{"compound": "Sr-Pd-Ir-Al compound SrPdIrAl5", "space_group": "Imm2", "method": "DFT-PBEsol", "remark": "without LO-TO splitting", "highest optical phonon frequency at Γ [cm⁻¹]": 451}